{"formula": "LaNiO2", "sg": "P4/mmm", "xc": "PBEsol", "density of states N(E) averaged over approximately E_F ± 0.4 eV [states/eV per atom]": 0.322, "degree of spin polarisation around E_F [%]": -5.48, "maximum local spin moment [Bohr magnetons]": 0.108}
{"formula": "YRhBC", "sg": "P4/nmm", "case": "O_C defect, 1 of 8 replaced", "xc": "HSE06", "density of states N(E) averaged over approximately E_F ± 0.4 eV [states/eV per atom]": 0.256}
{"formula": "TaSn4S6Se4", "sg": "P3m1", "xc": "r2SCAN", "density of states N(E) averaged over approximately E_F ± 0.4 eV [states/eV per atom]": 0.171}
{"formula": "Nb6RuAu", "sg": "Pm-3", "case": "Cu substituting for Ru, 1 in 4", "xc": "PBEsol", "density of states N(E) averaged over approximately E_F ± 0.4 eV [states/eV per atom]": 0.924}
{"formula": "CrAu8Ag2", "sg": "P-1", "xc": "HISS", "remark": "not the ground state", "density of states N(E) averaged over approximately E_F ± 0.4 eV [states/eV per atom]": 0.233, "degree of spin polarisation around E_F [%]": 3.82, "maximum local spin moment [Bohr magnetons]": 4.240}
{"formula": "LaPtPdGa2", "sg": "Cmme", "case": "Au_Pt defect, 1 of 6 replaced", "xc": "r2SCAN", "density of states N(E) averaged over approximately E_F ± 0.4 eV [states/eV per atom]": 0.575}
{"formula": "rock-salt tantalum(IV) carbide", "sg": "Fm-3m", "case": "Ir_Ta defect, 1 of 16 replaced", "xc": "AM05", "density of states N(E) averaged over approximately E_F ± 0.4 eV [states/eV per atom]": 0.356}
{"formula": "zirconium monosulfide", "sg": "P4/nmm", "case": "W_Zr defect, x_W = 25%", "xc": "HSE06", "remark": "doubtful: the average over energy may be far from the value at the Fermi level itself, and can even change the other way", "density of states N(E) averaged over approximately E_F ± 0.4 eV [states/eV per atom]": 0.413}
{"formula": "NbRuIr2", "sg": "P4/mmm", "case": "Co substituting for Ir, 1 in 16", "xc": "PBEsol", "density of states N(E) averaged over approximately E_F ± 0.4 eV [states/eV per atom]": 0.709}
{"formula": "Mn4As6S3", "sg": "R3m", "xc": "LDA", "remark": "doubtful: the average over energy may be far from the value at the Fermi level itself, and can even change the other way", "density of states N(E) averaged over approximately E_F ± 0.4 eV [states/eV per atom]": 0.359}
{"formula": "Ta2Nb10Sn3As", "sg": "Pmmm", "case": "Sb_Sn defect (next to 12 Nb), 1 of 6 replaced", "xc": "r2SCAN", "density of states N(E) averaged over approximately E_F ± 0.4 eV [states/eV per atom]": 0.895}
{"formula": "Mg6CuGa2", "sg": "P-62m", "case": "V_Mg[0] defect (13-fold site), 27-atom supercell", "xc": "HSE06", "density of states N(E) averaged over approximately E_F ± 0.4 eV [states/eV per atom]": 0.304}